DFT results

InSnCu2 (space group P-3m1), P-3m1 order with 75% unlike pairs / PET-OMat-S (machine-learned potential) / relative energy vs. the P-3m1 ordering with 50% heteroatomic pairs: -4.285 meV per atom